Calculated properties

compound; case; theory; remark; result
pristine NiSi(010) in the Pnma setting with b as the smallest lattice parameter; Cl atom (bonded to Si) of intact adsorbed SiCl2, adsorbed at an areal density of 0.89/nm²; r²SCAN ΔSCF on r²SCAN+rVV10 geometries; "not checked against measurements; the thin slab distorts; the surface is metastable, as it has a lower form; at best metastable, as a reacted form is lower"; "core-level Cl 2p3/2 binding-energy shift (relative to Cl bonded to Si in gaseous SiCl2, after adding the adsorbate-free surface's work function) -2.25 eV; initial-state part of the Cl 2p3/2 shift (relative to Cl bonded to Si in gaseous SiCl2, after adding the adsorbate-free surface's work function) -0.10 eV; final-state (screening) part of the Cl 2p3/2 shift (relative to Cl bonded to Si in gaseous SiCl2, after adding the adsorbate-free surface's work function) -2.15 eV"
α-cristobalite SiO₂(101) surface with 4.9 single silanol groups per nm²; "Cl atom (in Cl2HO3Si; bonded to Si; one of 2 alike) of the adsorbed product of the step O-SiHCl2* + O3 → O-SiCl2(OOOH)* (earlier: SiHCl3 binds at O-H and loses Cl as HCl), adsorbed at an areal density of 0.61/nm²"; PBEsol ΔSCF on r²SCAN+rVV10 geometries; "not checked against measurements; the product may have lower forms"; core-level Cl 2p3/2 binding-energy shift (relative to Cl bonded to Si in gaseous SiHCl3) -0.58 eV
clean m-HfO₂(001); "Cl atom (bonded to Si; Cl-Si 2.16 Å) of intact adsorbed Si2Cl6, adsorbed at an areal density of 0.95/nm²"; r²SCAN ΔSCF on r²SCAN+rVV10 geometries; "not checked against measurements; the surface is metastable, as it has a lower form; at best metastable, as a reacted form is lower"; "core-level Cl 2p3/2 binding-energy shift (relative to Cl bonded to Si in gaseous Si2Cl6) -2.99 eV; initial-state part of the Cl 2p3/2 shift (relative to Cl bonded to Si in gaseous Si2Cl6) -1.79 eV; final-state (screening) part of the Cl 2p3/2 shift (relative to Cl bonded to Si in gaseous Si2Cl6) -1.20 eV"
pristine Ir(111); Cl atom (bonded to Si, and to Ir of the surface) of intact adsorbed SiCl2, adsorbed at an areal density of 0.98/nm²; r²SCAN ΔSCF on r²SCAN+rVV10 geometries; "not checked against measurements; at best metastable, as a reacted form is lower"; "core-level Cl 2p3/2 binding-energy shift (relative to Cl bonded to Si in gaseous SiCl2, after adding the adsorbate-free surface's work function) -1.82 eV; initial-state part of the Cl 2p3/2 shift (relative to Cl bonded to Si in gaseous SiCl2, after adding the adsorbate-free surface's work function) 1.06 eV; final-state (screening) part of the Cl 2p3/2 shift (relative to Cl bonded to Si in gaseous SiCl2, after adding the adsorbate-free surface's work function) -2.88 eV"
bare Pt(111); "Cl atom (in Cl3Ti; bonded to Ti) of the adsorbed product of the step TiCl4 → TiCl3* + Cl*, coverage 0.94 per nm²"; RPBE ΔSCF on r²SCAN+rVV10 geometries; "not checked against measurements; the program warned about the relaxation's electronic state; the product may have lower forms"; core-level Cl 2p3/2 binding-energy shift (relative to Cl bonded to Ti in gaseous TiCl4, after adding the adsorbate-free surface's work function) -2.35 eV
Ge(100)-(2×1), with one OH and one H on each dimer, and every OH on the same side of the row; "Cl atom (bonded to Ge of the surface; accepting an H bond from O) of reacted Cl2 (split into Cl (on Ge) and Cl (with no bond to the surface)), coverage 0.78 per nm²"; PBEsol ΔSCF on r²SCAN+rVV10 geometries; "not checked against measurements; other products may be lower"; core-level Cl 2p3/2 binding-energy shift (relative to Cl bonded to Cl in gaseous Cl2) -4.55 eV
clean m-ZrO₂(1̄11); "Cl atom (in Cl3Si; bonded to Si) of the adsorbed product of the step SiCl3* → SiCl2* + Cl* (earlier: Si2Cl6 dissociates at its bond to SiCl3; SiCl3 = trichlorosilyl), adsorbed at an areal density of 0.75/nm²"; PBEsol ΔSCF on r²SCAN+rVV10 geometries; "not checked against measurements; the product may have lower forms"; core-level Cl 2p3/2 binding-energy shift (relative to Cl bonded to Si in gaseous Si2Cl6) -2.57 eV
clean α-Al₂O₃(0001); "Cl atom (in Cl4Nb; bonded to Nb; one of 2 alike) of reacted NbCl5 (split into Cl4Nb (on Al and O) and Cl (on Al)), adsorbed at an areal density of 0.73/nm²"; r²SCAN ΔSCF on r²SCAN+rVV10 geometries; "not checked against measurements; other products may be lower"; "core-level Cl 2p3/2 binding-energy shift (relative to Cl bonded to Nb in gaseous NbCl5, a mean over 5 such atoms) -2.25 eV; initial-state part of the Cl 2p3/2 shift (relative to Cl bonded to Nb in gaseous NbCl5, a mean over 5 such atoms) -1.21 eV; final-state (screening) part of the Cl 2p3/2 shift (relative to Cl bonded to Nb in gaseous NbCl5, a mean over 5 such atoms) -1.04 eV"
clean cubic TaN(100) in a distorted geometry; "Cl atom (bonded to B, and to Ta of the surface; one of 2 alike) of intact adsorbed BCl3, adsorbed at an areal density of 0.65/nm²"; PBEsol ΔSCF on r²SCAN+rVV10 geometries; "not checked against measurements; the thin slab distorts; the surface is metastable, as it has a lower form; the slab is probably too thin, so it may be 0.4 eV off; a bond of the surface opens"; core-level Cl 2p3/2 binding-energy shift (relative to Cl bonded to B in gaseous BCl3, after adding the adsorbate-free surface's work function) -3.04 eV
bare Mo(110); Cl atom (bonded to 3 Mo of the surface) of reacted WOCl4 (split into Cl3OW (on Mo) and Cl (on Mo)), coverage 0.89 per nm²; RPBE ΔSCF on r²SCAN+rVV10 geometries; "not checked against measurements; other products may be lower"; core-level Cl 2p3/2 binding-energy shift (relative to Cl bonded to W in gaseous WOCl4, after adding the adsorbate-free surface's work function) -2.06 eV
TiN(111), with a full layer of NH in the places of the next N; "Cl atom (in ClH2Si; bonded to Si; accepting 2 H bonds from N) of the adsorbed product of the step N-H* + SiH2Cl2 → N-SiH2Cl* + HCl, coverage 1.08 per nm²"; PBEsol ΔSCF on r²SCAN+rVV10 geometries; "not checked against measurements; an idealized termination; the product may have lower forms; the hole is probably overscreened in this small cell"; core-level Cl 2p3/2 binding-energy shift (relative to Cl bonded to Si in gaseous SiH2Cl2, after adding the adsorbate-free surface's work function) -3.65 eV
pristine β-Ga₂O₃(010); "Cl atom (in Cl2HSi; bonded to Si, and to Ga of the surface) of reacted SiHCl3 (split into Cl2HSi (on Ga and O) and Cl (on Ga)), adsorbed at an areal density of 0.73/nm²"; HSE06 ΔSCF on r²SCAN+rVV10 geometries; "not checked against measurements; the surface is metastable, as it has a lower form; other products may be lower"; core-level Cl 2p3/2 binding-energy shift (relative to Cl bonded to Si in gaseous SiHCl3) 0.08 eV